DFT results

We ran r2SCAN+rVV10 on B28O41Cl2 (C2, no. 5) and found that its formation energy per atom is -2.5 eV atom⁻¹.

When PtZn3Al (P213) is calculated with r2SCAN+rVV10, the magnetization M is 0.0 μ_B/atom.

When Lu2HgS2F4 (P-3m1, no. 164) is calculated with G0W0@r2SCAN (with r2SCAN's spin-orbit coupling added), the theoretical lowest direct energy gap at the G0W0 level including spin–orbit interaction is 3.37 eV and the theoretical energy difference between the lowest direct and fundamental quasiparticle gaps (G₀W₀ including spin–orbit coupling) is 0.45 eV.

When Cr3CAs (I4/mcm, no. 140) is calculated with r²SCAN, the magnetization M is 0.0 μ_B/atom.